α-cristobalite SiO2(101) with 4.9 single silanols per nm², band of the O-H stretch of weakly hydrogen-bonded OH bonded to Si (one mode per cell) at the reacting site after the step O-H* + Mo(NMe2)4 → O-Mo(NMe2)3* + HNMe2, 1.6 nm² cell by r2SCAN+rVV10 (remark: not checked against measurements; the product may have lower forms) => infrared intensity (per cell, field normal to the surface) 0.1 km/mol
3C-GaP, osmium atom occupying a gallium lattice site (OsGa), spin-polarized, total moment 2 μB at charge state -1 and 3 μB at charge state -2 by HISS (remark: the spin is unsure) => mass-weighted displacement ΔQ between the charge states (-1/-2) 1.87 amu^½ Å, largest displacement of an atom between the charge states (-1/-2) 0.10 Å
transformation of SiH(CH$_3$)$_3$ plus H$_2$O$_2$ into Si(OH)(CH$_3$)$_3$ plus H$_2$O under aqueous conditions, 1 molar in pure water, molecules treated as undissociated, explicit solvent omitted by ωB97M-V/SMD//B3LYP-D4 (remark: checked against only a few measurements) => Gibbs energy of reaction at 25 °C -435.9 kJ/mol, electronic energy of reaction -452.0 kJ/mol
gas-phase dissociative ionization e⁻ + Cu(nacnac)(SMe2) → Cu(SMe2) + nacnac⁺ (rearranged) + 2 e⁻, nacnac: N,N'-dimethyl-2,4-pentanediiminato by B2GP-PLYP-D3(BJ)//ωB97X-D3(BJ) (remark: not checked against measurements) => thermochemical threshold energy at 0 K 8.59 eV
hydroxylated m-HfO$_2$($\bar{1}$11) (2.3 terminal OH and 2.3 μ-OH per nm²), loss peak (mostly the O-H stretch of hydrogen-bonded OH bonded to two Hf) in the infrared difference spectrum (after less before, reacting groups only, field normal to the surface, 20 cm-1 line width) of the step O-H* + AlEt3 → O-AlEt2* + C2H6, 1.3 nm² per periodic cell by r2SCAN+rVV10 (remark: not checked against measurements; the product may have lower forms) => infrared intensity lost (per cell, as that of one line of the same height) 38 km/mol
rutile GeO2 (P42/mnm), Nb migration by the vacancy mechanism, path: the lowest for long-range travel along one line, on Ge's site, paired with a vacancy of Ge, charge -3 by DFT (r2SCAN) (remark: a rival form or path lies close; not checked against measurements) => lowest principal value of the saddle's elastic dipole less the ground state's orientation average (positive if it expands the crystal) 2.6 eV, middle principal value of the saddle's elastic dipole less the ground state's orientation average (positive if it expands the crystal) 14.9 eV, highest principal value of the saddle's elastic dipole less the ground state's orientation average (positive if it expands the crystal) 16.9 eV
thermal ALD of Ni on Ni(111) using sequential pulses of Ni(acac)2, CH$_3$CH$_2$I and H$_2$, doses: 10 Pa for 2 s then 100 Pa for 10 s then 100 Pa for 10 s, with 5 s purges, acac: acetylacetonate by a mean-field microkinetic model on r2SCAN+rVV10//rev-vdW-DF2 (worse than guessing on published processes) (remark: this model missed its lab check; the model has no sink for the precursor's carbon, so any that stays limits growth; no growth of Ni; that may be false, as this functional puts deposition too far uphill) => net Ni growth per cycle (100 °C) 0.0059 atoms/nm²
amorphous GaZnO_x (Ga/Zn = 2/1), O atom (bonded to 3 Ga and 1 Zn; to 2 Ga and 1 Zn without the defect; 3.47 Å from the defect) at interstitial H (charge -1; as a hydroxyl; nearest metals Zn at 2.4 Å, Ga at 2.4 Å, Ga at 2.4 Å, Zn at 2.5 Å and Ga at 2.6 Å) by DFT (r2SCAN) (remark: such values missed their lab check; a learned potential made the glass; metals trap two of the electrons; includes a lasting rearrangement of the glass) => quadrupole coupling C_Q of ¹⁷O -1.79 MHz, field-gradient asymmetry η 0.69
the reaction Ti(CH3)2Cp2* → Ti(CH3)Cp2* + CH3* on Si/Ti-terminated C54-TiSi2(131) (axes a < b < c) by harmonic transition-state theory on RPBE//rev-vdW-DF2 (remark: the barrier may be too low, as DFT didn't follow the whole path) => log10 of the forward rate constant in s⁻¹ (200 °C) 13.0, log10 of the forward rate constant in s⁻¹ (300 °C) 13.1, log10 of the forward rate constant in s⁻¹ (400 °C) 13.1, log10 of the reaction probability per collision from the gas (300 °C) -1.4
product adduct in the gas-phase ligand-exchange reaction of In(CH$_3$)$_3$ with TiCl$_4$ to give In(CH$_3$)$_2$Cl and Ti(CH$_3$)Cl$_3$, in the singlet electronic state by PBE0-D3(BJ)//ωB97X-D3(BJ) (remark: not checked against measurements) => enthalpy at 298 K relative to the separated reactants -70.0 kJ/mol
N$_2$H$_4$* → NH$_2$NH* + H* on Ru(0001) precovered with 9.8 CO/nm², slab cell with a surface area of 1.02 nm² by harmonic transition-state theory on RPBE//rev-vdW-DF2 (remark: any barrier to entering the layer is left out) => log10 of the reaction probability per collision from the gas (300 °C, if the layer doesn't block it) -8.2
amorphous Ru$_{72}$Al$_{18}$N$_{10}$ (a-Ru$_{72}$Al$_{18}$N$_{10}$), melt-quench model by r2SCAN on PBEsol geometries (remark: a learned potential made the glass) => density of states at the Fermi level 0.79 states/(eV atom)
cubic NbN (Fm$\bar{3}$m), constant hydrostatic P = 8 GPa, tension ∥ [100], other σ$_{ij}$ relaxed, σ and ε referenced to the state under P alone by DFT (PBEsol) (remark: in r2SCAN the structure is unstable, or nearly so, even before it's strained) => true tensile stress (at 15% tensile strain) 37.5 GPa, true tensile stress (at 17.5% tensile strain) 36.9 GPa
F-doped silicon oxide (SiOF) with 7 at.% F (amorphous Si$_{36}$F$_8$O$_{68}$ model), reaction Si-O + H2S → Si-SH + H-O of one molecule with one Si-O bond, at one Si–O–Si linkage of 128°, 1.63 Å breaking bond selected for a low-energy final state, target Si bonded to 4 O, leaving O to 2 Si by PBE0-D3(BJ) on r2SCAN+rVV10 geometries (remark: the glass is a bond-switching model) => calculated gap of the cell at Γ (before the molecule comes) 8.41 eV, calculated gap of the cell at Γ (with the molecule beside it, before it reacts) 6.32 eV, calculated gap of the cell at Γ (at the transition state) 5.93 eV, calculated gap of the cell at Γ (in the product) 6.70 eV
abstraction reaction RuH$_2$(PF$_3$)$_4$ + H → RuH(PF$_3$)$_4$ + H$_2$ in the gas phase by ωB97X-D3(BJ) => Hirshfeld charge on the Ru in the first product -0.03 e, H-H distance (new bond in the second product) 0.76 Å, H-H Mayer bond order (new bond in the second product) 1.00
alpha-AlF$_3$ (01$\bar{1}$2), 6-fold coordinated site, reaction Al* + PEt3(g) → Al(PEt3)* at a top Al atom (originally bonded to 6 F), 1.92 nm² slab cell by rev-vdW-DF2//r2SCAN+rVV10 (remark: not checked against measurements; a state may be metastable) => reaction energy of the ligand's uptake -1.72 eV